| Compound | Space group | System | Functional | Remark | Smallest-magnitude principal value of the ⁸⁹Y hyperfine tensor [MHz] | Intermediate-magnitude principal value of the ⁸⁹Y hyperfine tensor [MHz] | ⁸⁹Y principal hyperfine coupling constant (largest in magnitude) [MHz] |
|---|---|---|---|---|---|---|---|
| alpha-alumina | R-3c | lanthanum–yttrium defect pair (LaAl–YAl), charge +2, spin 1, about C1 symmetry, nucleus: Y with 9 O at 2.03 to 2.83 Å, part of the defect, 6.12 Å from the atom with the most spin | HSE06 | the isotropic part lacks core polarization | 2.82 | 3.32 | 3.41 |